Formula; Space group; Case; Method; Remark; Site spin magnetisation (Voronoi-cell integration) [electrons]
4H-SiC; P63mc; F_C-Si_C associate, 4H polytype, charge 0, spin 1/2, on the quasi-cubic site of C and the quasi-cubic site of C, about C1 symmetry, nucleus: Si with 4 Si at 2.17 to 2.21 Å, part of the defect, 3.51 Å from the atom with the most spin; PBEsol on HSE06 geometries; -; 0.016
monoclinic HfO2; P21/c; Mg_Hf-Si_Hf associate, charge -1, spin 1/2, about C1 symmetry, nucleus: Si with 5 O at 1.67 to 1.84 Å, part of the defect, 1.72 Å from the atom with the most spin; PBEsol on HSE06 geometries; this charge is never the stable one; -0.001